Simulation summary

| crystal | case | theory | remark | ¹⁷O C_Q [MHz] |
|---|---|---|---|---|
| InGaZnO₄ (amorphous) | O atom (bonded to 1 In, 1 Ga and 2 Zn at 1.92 to 2.26 Å), defect-free, quenched sample 7 | HSE06 on r2SCAN geometries | such values missed their lab check; a learned potential made the glass | -1.35 |